{"compound": "hexagonal silicon carbide (SiC)", "space_group": "P63mc", "system": "Zr on Si's site at the stacking fault (4,1) on (0001), 4H structure, Zhdanov indices listed towards the silicon face, 0 charge state, its cubic site in the unfaulted crystal taken as zero", "method": "r2SCAN (VASP)", "remark": "not checked against measurements", "site energy ΔE in a cubic stacking environment, 0.3 Å from the centre of the planar defect towards the cation-terminated face [eV]": 0.224, "E_site (cubic stacking, 2.2 Å from the fault midplane toward the anion face) [eV]": 0.234, "relative energy of the site with local hexagonal stacking 2.8 Å from the fault midplane on the cation-face side [eV]": 0.218, "E_site (cubic stacking, 4.7 Å from the fault midplane toward the anion face) [eV]": 0.010, "relative energy of the site with local hexagonal stacking 10.4 Å from the fault midplane on the cation-face side [eV]": 0.254}